Simulation summary

CH3 on Si-terminated NbSi2(10-12) with 16.9 Nb atoms per nm² preadsorbed (in-plane cell area 1.53 nm²) was studied in rev-vdW-DF2 (remark: the surface itself rearranges; the layer rearranges into a lower form than its reference; an adsorbed state may be short-lived; the layer is metastable), where its nearest-neighbour C_ads–Nb_surf distance equals 2.46 Å, its nearest-neighbour H_ads–Nb_surf distance equals 2.21 Å and its longest intra-adsorbate C-H bond length equals 1.13 Å.